Simulation summary

## MgZnO2 in P3m1, +0.8% uniaxial strain along [0001]
DFT-PBE results
static permittivity: 8

## EuSnN₂ in P3m1, #156
DFT-HSE06 results
net moment: 1.7 μB/atom